Calculated properties

compound	space group	system	functional	remark	Bader charge of Si (ground state) [e]	change in the Bader charge of Si (from the perfect crystal) [e]
α-quartz silicon(IV) oxide	P3₂21	As_{O}, charge +1, atom: Si with 3 O at 1.60 to 1.62 Å and 1 As at 2.34 Å, 2.3 Å from the defect	DFT (r2SCAN)	the ground state's spin is unsure	2.95	-0.28